{"formula": "Ca2Cu6P5", "sg": "I4/mmm", "xc": "DFT (r2SCAN)", "plasma frequency ωp [eV]": 3.04, "Fermi-surface rms average of vF [×10⁵ m/s]": 5.53, "product of electrical resistivity ρ and carrier mean free path λ [×10⁻¹⁶ Ω m²]": 31.9, "lowest Drude plasma frequency [eV]": 2.17, "largest intraband plasma frequency [eV]": 3.39, "resistivity × MFP along the best axis [×10⁻¹⁶ Ω m²]": 26.4}
{"formula": "CeSmN2", "sg": "R-3m", "xc": "DFT (r2SCAN)", "plasma frequency ωp [eV]": 2.33, "Fermi-surface rms average of vF [×10⁵ m/s]": 2.47, "product of electrical resistivity ρ and carrier mean free path λ [×10⁻¹⁶ Ω m²]": 27.2, "lowest Drude plasma frequency [eV]": 1.96, "largest intraband plasma frequency [eV]": 2.49, "resistivity × MFP along the best axis [×10⁻¹⁶ Ω m²]": 23.8}
{"formula": "Ce2NiIr", "sg": "P21/m", "xc": "DFT (r2SCAN)", "plasma frequency ωp [eV]": 3.61, "Fermi-surface rms average of vF [×10⁵ m/s]": 2.57, "product of electrical resistivity ρ and carrier mean free path λ [×10⁻¹⁶ Ω m²]": 11.9, "lowest Drude plasma frequency [eV]": 3.01, "largest intraband plasma frequency [eV]": 4.04, "resistivity × MFP along the best axis [×10⁻¹⁶ Ω m²]": 9.48}
{"formula": "body-centered cubic Ta", "xc": "DFT (r2SCAN)", "plasma frequency ωp [eV]": 8.94, "Fermi-surface rms average of vF [×10⁵ m/s]": 6.76, "product of electrical resistivity ρ and carrier mean free path λ [×10⁻¹⁶ Ω m²]": 4.33, "lab value": "plasma energy 6.2 eV"}
{"formula": "BaAg2InGa", "sg": "Imm2", "xc": "DFT (r2SCAN)", "plasma frequency ωp [eV]": 4.26, "Fermi-surface rms average of vF [×10⁵ m/s]": 6.95, "product of electrical resistivity ρ and carrier mean free path λ [×10⁻¹⁶ Ω m²]": 20.2, "lowest Drude plasma frequency [eV]": 3.94, "largest intraband plasma frequency [eV]": 4.51, "resistivity × MFP along the best axis [×10⁻¹⁶ Ω m²]": 17.3}
{"formula": "Tl2Ra3O6", "sg": "I4/mmm", "xc": "DFT (r2SCAN)", "plasma frequency ωp [eV]": 0.98, "Fermi-surface rms average of vF [×10⁵ m/s]": 2.89, "product of electrical resistivity ρ and carrier mean free path λ [×10⁻¹⁶ Ω m²]": 176, "lowest Drude plasma frequency [eV]": 0.53, "largest intraband plasma frequency [eV]": 1.14, "resistivity × MFP along the best axis [×10⁻¹⁶ Ω m²]": 128}
{"formula": "Mn2Co2Ni2InAl", "sg": "P-4m2", "xc": "DFT (r2SCAN)", "plasma frequency ωp [eV]": 5.14, "Fermi-surface rms average of vF [×10⁵ m/s]": 6.92, "product of electrical resistivity ρ and carrier mean free path λ [×10⁻¹⁶ Ω m²]": 14.1, "lowest Drude plasma frequency [eV]": 5.13, "largest intraband plasma frequency [eV]": 5.16, "resistivity × MFP along the best axis [×10⁻¹⁶ Ω m²]": 13.9}
{"formula": "Sc2HfZn5", "sg": "I4/mmm", "xc": "DFT (r2SCAN)", "plasma frequency ωp [eV]": 2.86, "Fermi-surface rms average of vF [×10⁵ m/s]": 3.53, "product of electrical resistivity ρ and carrier mean free path λ [×10⁻¹⁶ Ω m²]": 24.1, "lowest Drude plasma frequency [eV]": 2.84, "largest intraband plasma frequency [eV]": 2.89, "resistivity × MFP along the best axis [×10⁻¹⁶ Ω m²]": 22.7}
{"formula": "AgTa4S8", "sg": "P63/mmc", "xc": "DFT (r2SCAN)", "plasma frequency ωp [eV]": 2.07, "Fermi-surface rms average of vF [×10⁵ m/s]": 2.84, "product of electrical resistivity ρ and carrier mean free path λ [×10⁻¹⁶ Ω m²]": 33.4, "lowest Drude plasma frequency [eV]": 0.75, "largest intraband plasma frequency [eV]": 2.48, "resistivity × MFP along the best axis [×10⁻¹⁶ Ω m²]": 23.5}
{"formula": "Mg2Rh5ZnB2", "sg": "P4/mbm", "xc": "DFT (r2SCAN)", "plasma frequency ωp [eV]": 4.76, "Fermi-surface rms average of vF [×10⁵ m/s]": 6.07, "product of electrical resistivity ρ and carrier mean free path λ [×10⁻¹⁶ Ω m²]": 13.6, "lowest Drude plasma frequency [eV]": 3.33, "largest intraband plasma frequency [eV]": 6.76, "resistivity × MFP along the best axis [×10⁻¹⁶ Ω m²]": 6.97}
{"formula": "Co2Ni4Zn", "sg": "C2/m", "xc": "DFT (r2SCAN)", "plasma frequency ωp [eV]": 5.71, "Fermi-surface rms average of vF [×10⁵ m/s]": 4.07, "product of electrical resistivity ρ and carrier mean free path λ [×10⁻¹⁶ Ω m²]": 9.00, "lowest Drude plasma frequency [eV]": 5.54, "largest intraband plasma frequency [eV]": 5.96, "resistivity × MFP along the best axis [×10⁻¹⁶ Ω m²]": 7.83}
{"formula": "PtCuAg", "sg": "I4mm", "xc": "DFT (r2SCAN)", "plasma frequency ωp [eV]": 7.07, "Fermi-surface rms average of vF [×10⁵ m/s]": 8.87, "product of electrical resistivity ρ and carrier mean free path λ [×10⁻¹⁶ Ω m²]": 8.87, "lowest Drude plasma frequency [eV]": 6.26, "largest intraband plasma frequency [eV]": 7.45, "resistivity × MFP along the best axis [×10⁻¹⁶ Ω m²]": 7.75}
{"formula": "CaMgCu", "sg": "Cmcm", "xc": "DFT (r2SCAN)", "plasma frequency ωp [eV]": 5.44, "Fermi-surface rms average of vF [×10⁵ m/s]": 7.20, "product of electrical resistivity ρ and carrier mean free path λ [×10⁻¹⁶ Ω m²]": 12.7, "lowest Drude plasma frequency [eV]": 4.58, "largest intraband plasma frequency [eV]": 6.53, "resistivity × MFP along the best axis [×10⁻¹⁶ Ω m²]": 9.76}
{"formula": "Zr5Sn3C", "sg": "P63/mcm", "xc": "DFT (r2SCAN)", "plasma frequency ωp [eV]": 2.63, "Fermi-surface rms average of vF [×10⁵ m/s]": 2.82, "product of electrical resistivity ρ and carrier mean free path λ [×10⁻¹⁶ Ω m²]": 21.7, "lowest Drude plasma frequency [eV]": 2.17, "largest intraband plasma frequency [eV]": 3.37, "resistivity × MFP along the best axis [×10⁻¹⁶ Ω m²]": 13.3}
{"formula": "CuSbS", "sg": "Pmn21", "xc": "DFT (r2SCAN)", "plasma frequency ωp [eV]": 4.12, "Fermi-surface rms average of vF [×10⁵ m/s]": 6.02, "product of electrical resistivity ρ and carrier mean free path λ [×10⁻¹⁶ Ω m²]": 19.0, "lowest Drude plasma frequency [eV]": 3.12, "largest intraband plasma frequency [eV]": 4.93, "resistivity × MFP along the best axis [×10⁻¹⁶ Ω m²]": 14.8}
{"formula": "Hf5Ru4Zn", "sg": "P4/mmm", "xc": "DFT (r2SCAN)", "plasma frequency ωp [eV]": 2.52, "Fermi-surface rms average of vF [×10⁵ m/s]": 5.22, "product of electrical resistivity ρ and carrier mean free path λ [×10⁻¹⁶ Ω m²]": 43.9, "lowest Drude plasma frequency [eV]": 1.85, "largest intraband plasma frequency [eV]": 2.80, "resistivity × MFP along the best axis [×10⁻¹⁶ Ω m²]": 37.8}
{"formula": "Ba2PdCu3Ge4", "sg": "P-4m2", "xc": "DFT (r2SCAN)", "plasma frequency ωp [eV]": 4.66, "Fermi-surface rms average of vF [×10⁵ m/s]": 5.98, "product of electrical resistivity ρ and carrier mean free path λ [×10⁻¹⁶ Ω m²]": 14.4, "lowest Drude plasma frequency [eV]": 2.25, "largest intraband plasma frequency [eV]": 5.48, "resistivity × MFP along the best axis [×10⁻¹⁶ Ω m²]": 10.6}
{"formula": "W3Cr4", "sg": "I4/mmm", "xc": "DFT (r2SCAN)", "plasma frequency ωp [eV]": 3.48, "Fermi-surface rms average of vF [×10⁵ m/s]": 5.16, "product of electrical resistivity ρ and carrier mean free path λ [×10⁻¹⁶ Ω m²]": 22.2, "lowest Drude plasma frequency [eV]": 2.68, "largest intraband plasma frequency [eV]": 3.82, "resistivity × MFP along the best axis [×10⁻¹⁶ Ω m²]": 18.4}
{"formula": "LaNbRu2", "sg": "P4/mmm", "xc": "DFT (r2SCAN)", "plasma frequency ωp [eV]": 4.83, "Fermi-surface rms average of vF [×10⁵ m/s]": 4.30, "product of electrical resistivity ρ and carrier mean free path λ [×10⁻¹⁶ Ω m²]": 10.8, "lowest Drude plasma frequency [eV]": 4.28, "largest intraband plasma frequency [eV]": 5.08, "resistivity × MFP along the best axis [×10⁻¹⁶ Ω m²]": 10.7}
{"formula": "MgRuRhSb", "sg": "F-43m", "xc": "DFT (r2SCAN)", "plasma frequency ωp [eV]": 3.48, "Fermi-surface rms average of vF [×10⁵ m/s]": 4.09, "product of electrical resistivity ρ and carrier mean free path λ [×10⁻¹⁶ Ω m²]": 21.9}
{"formula": "Pd8Zn", "sg": "I4/mmm", "xc": "DFT (r2SCAN)", "plasma frequency ωp [eV]": 5.72, "Fermi-surface rms average of vF [×10⁵ m/s]": 3.73, "product of electrical resistivity ρ and carrier mean free path λ [×10⁻¹⁶ Ω m²]": 7.13, "lowest Drude plasma frequency [eV]": 5.59, "largest intraband plasma frequency [eV]": 5.98, "resistivity × MFP along the best axis [×10⁻¹⁶ Ω m²]": 6.77}
{"formula": "MgGa5", "sg": "Cmmm", "xc": "DFT (r2SCAN)", "plasma frequency ωp [eV]": 9.23, "Fermi-surface rms average of vF [×10⁵ m/s]": 12.9, "product of electrical resistivity ρ and carrier mean free path λ [×10⁻¹⁶ Ω m²]": 7.86, "lowest Drude plasma frequency [eV]": 8.44, "largest intraband plasma frequency [eV]": 9.81, "resistivity × MFP along the best axis [×10⁻¹⁶ Ω m²]": 7.33}
{"formula": "CaLaPd2P2", "sg": "P-3m1", "xc": "DFT (r2SCAN)", "plasma frequency ωp [eV]": 3.82, "Fermi-surface rms average of vF [×10⁵ m/s]": 7.24, "product of electrical resistivity ρ and carrier mean free path λ [×10⁻¹⁶ Ω m²]": 24.9, "lowest Drude plasma frequency [eV]": 0.72, "largest intraband plasma frequency [eV]": 4.65, "resistivity × MFP along the best axis [×10⁻¹⁶ Ω m²]": 16.8}
{"formula": "La2Au4InSn3", "sg": "P-4m2", "xc": "DFT (r2SCAN)", "plasma frequency ωp [eV]": 4.51, "Fermi-surface rms average of vF [×10⁵ m/s]": 7.23, "product of electrical resistivity ρ and carrier mean free path λ [×10⁻¹⁶ Ω m²]": 18.3, "lowest Drude plasma frequency [eV]": 3.60, "largest intraband plasma frequency [eV]": 4.91, "resistivity × MFP along the best axis [×10⁻¹⁶ Ω m²]": 15.3}